IrMg2NiO6 (space group R3, rhombohedral) | r²SCAN+U | net magnetization: 0.1 μB per atom
O16RhZn7 (space group P-1, triclinic) | r2SCAN (remark: the magnetic order is undecided) | net magnetization: 0.0 μB per atom
Fe5Si2B (space group I4/mcm) | r2SCAN | net magnetization: 0.0 μB per atom
bismuth disulfide (space group C2/m, monoclinic) | rev-vdW-DF2 | net magnetization: 0.0 μB per atom